Computed values

With PBEsol, we obtain for Sr(Ba) in Ba3Ac in P63/mmc, no. 194 (1 in 18) an average DOS within approximately ±0.4 eV of the Fermi level of 1.673 states/eV per atom.